Zr₃Pt₃Sb₄ (I4̄3d, cubic) | HSEsol | formation energy per atom: -1.03 eV per atom
AgMg₂AlS₄ (I4̄2m, tetragonal) | DD-RSH-CAM with spin-orbit coupling | calculated E_g: 4.43 eV